| formula | method | remark | thermochemical threshold at 0 K [eV] |
|---|---|---|---|
| dissociative electron ionisation of an isolated TiOI2 molecule into TiI2⁺, atomic oxygen and 2 outgoing electrons | PBE0-D3(BJ)//ωB97X-D3(BJ) | not checked against measurements | 14.06 |